First-principles data

Calculations on the band of the N-C stretch of CH2 bonded to C and N (mixed with the N-C stretch of CH3 bonded to N; 2 modes per cell) at the reacting site after the step O-H* + O-Hf(NEtMe)3* → (O)2Hf(NEtMe)2* + HNEtMe (earlier: Hf(NEtMe)4 binds at O-H and loses NEtMe as HNEtMe) on amorphous SiO2 with 4.1 OH per nm² (1.5 nm² cell) with rev-vdW-DF2 (remark: not checked against measurements; one small patch, and a learned potential made the glass; the product may have lower forms) yield an infrared intensity I⊥ (per cell, field perpendicular to the surface plane) of 6.2 km/mol.

Calculations on the etch step (*Si)(*SiH)2SiBr + H2O(g) → (*Si)(*SiH)SiBr(OH) + *SiH2 (H2O breaking the Si-Si chain bond) on slab of Si(110) whose top-layer atoms are each capped with one H (in-plane cell area of 1.25 nm²) with transition-state theory on HSE06-D3(BJ)//r2SCAN+rVV10 with a CCSD(T) cluster correction (remark: r2SCAN+rVV10 missed its lab check on barriers) yield a log base 10 of the number of barrier crossings per second per open site from the gas at 25 °C and 1 Torr of -41.7, a log base 10 of the number of barrier crossings per second per open site from the gas at 250 °C and 1 Torr of -22.8, a log base 10 of the number of barrier crossings per second per open site from the gas at 600 °C and 1 Torr of -12.5 and a decadic logarithm of the barrier-crossing rate constant in s⁻¹ from the adsorbed state at 25 °C of -35.6.

Calculations on a bilayer of MoSiGeN4 (N-Ge-N-Mo-N-Si-N from the bottom) on WSi2N4 midway between AbBcBbA BcCaCcB and AbBcBbA CaAbAaC stacking (sites lettered from the bottom, anions in capitals, strained to a common lattice) with LDA (remark: not checked against measurements) yield a stacking energy relative to AbBcBbA BcCaCcB of 13.61 meV per unit cell, an interlayer gap Δz between the interfacial atomic planes of 3.037 Å and an electrostatic potential step Δφ across the slab (vacuum above minus below) of 564.7 mV.

Calculations on a carbon–rhenium defect pair (C_S–Re_Mo) in 2H-molybdenum disulfide (2H polytype, at the measured lattice, charge -1, atom: Re with 1 C at 1.97 Å and 5 S at 2.40 to 2.41 Å, part of the defect) with r2SCAN ΔSCF (remark: such values missed their lab check, which had only other elements; the frozen core may make Re's shifts too large) yield a Re 4f core-level binding energy shift relative to substitutional Re on the Mo site in charge state +1 of -1.07 eV, an initial-state contribution to the Re 4f core-level shift relative to substitutional Re on the Mo site in charge state +1 of -1.12 eV and a Re 4f XPS shift due to final-state effects (referenced to rhenium substituting for molybdenum in the +1 charge state) of 0.05 eV.